| Formula | Space group | Functional | Magnetic anisotropy constant [MJ/m³] | Magnetic anisotropy energy [meV per magnetic atom] |
|---|---|---|---|---|
| spinel Lu2MnS4 | - | r²SCAN with spin–orbit coupling | 0.034 | 0.034 |
| cubic La12Co6Au | Im-3 | r²SCAN with spin–orbit coupling | 0.095 | 0.051 |